DFT results

According to r²SCAN+rVV10, I4/mcm SrS2(112) on P63/mmc SrCuAs(10-12) has a work of separation of 1.19 J/m^2, a closest atomic contact across the interface of 2.21 Å and an interface dipole of -0.235 eV.
According to r2SCAN meta-GGA, Br dissolved in Ag at 650 K has a segregation free energy at grain boundaries (ΔF_seg) of -0.498 eV, a GB segregation energy at the energetically preferred site of -0.695 eV and a solute misfit volume of 10.7 Å^3.
According to r²SCAN+rVV10 with HSE06 band edges, TaS2(0001) (P6_3/mmc) on a LaYO3(110) (Pnma) substrate, coincidence cell 2 (remark: this method failed a lab check: a barrier's change between two metals on one substrate) has an n-type barrier height of 5.54 eV and a p-type barrier height of 0.816 eV.
At the r²SCAN+rVV10 level, a film of Au(100) (Fm-3m) on Zn2SnO4(001) (Imma) [spinel (100)], coincidence cell 2 (remark: this method failed a lab check: work of separation) shows a work of separation of 1.24 J/m^2.
At the r²SCAN+rVV10 level, a film of Ca2Sn(001) (Pnma) on Ba2OTe(001) (P4/nmm) shows a work of separation of 0.527 J/m^2, a closest atomic contact across the interface of 3.19 Å and an interface dipole of 0.956 eV.
According to r²SCAN+rVV10, a film of PrMg(100) (Pm-3m) on Y3Ge5(011) (Fdd2) has a work of separation of 2.62 J/m^2, a closest atomic contact across the interface of 2.96 Å and a work function difference (PrMg minus Y3Ge5) of -1.83 eV.
At the r2SCAN meta-GGA level, GaAs(001) covered by CaSi shows an interface energy of -0.490 J/m^2.
According to r²SCAN+rVV10, a film of La2O3(0001) (P-3m1) on LaNbO4(22-1) (C2/c) has a work of separation of 1.65 J/m^2, a closest atomic contact across the interface of 2.16 Å and an interface dipole of -0.771 eV.
According to r²SCAN+rVV10, Pnma TlF3(010) on C2/m Ga2O3(100) has a work of separation of 0.551 J/m^2, a closest atomic contact across the interface of 1.95 Å and an interface dipole of 0.405 eV.
At the r²SCAN+rVV10 with HSE06 band edges level, WTeS on Mo0.75W0.25S2 (remark: this method failed a lab check: barrier for holes) shows a valence band lineup (Mo0.75W0.25S2 measured from WTeS) of -0.140 eV.
At the r²SCAN+rVV10 level, F-43m InSb(100) on P43212 Y2Ge2O7(001) shows a closest atomic contact across the interface of 2.21 Å.
According to r²SCAN+rVV10 with HSE06 band edges, F-43m BeSe(110) on Pn-3m Cu2O(110) has a valence band lineup (BeSe measured from Cu2O) of -0.940 eV and a conduction band lineup (BeSe measured from Cu2O) of 0.444 eV.
According to r²SCAN+rVV10, 2H-WSe2 has a magnetic moment of 0.00 μ_B/atom.
At the r²SCAN+rVV10 with HSE06 band edges level, a GeTe(11-20) (R3m)/Y3Al5O12(110) (Ia-3d) heterostructure shows a valence band lineup (GeTe measured from Y3Al5O12) of 3.98 eV and a conduction band lineup (GeTe measured from Y3Al5O12) of -1.57 eV.
At the r²SCAN+rVV10 level, a film of Ti8C5(01-12) (R-3m) on C(0001) (P6_3/mmc) shows a work of separation of 0.606 J/m^2, a closest atomic contact across the interface of 2.47 Å and a work function difference (Ti8C5 minus C) of -0.665 eV.
At the r²SCAN+rVV10 level, a film of Ta2Se(001) (P4/nmm) on CdSe(110) (F-43m) (remark: this method failed a lab check: work of separation) shows a work of separation of 0.289 J/m^2.